Computed values

According to SevenNet-l3i5 (machine-learned potential), Mn3Co4Sn (P4/mmm) has an enthalpy of formation of 0.01 eV/atom.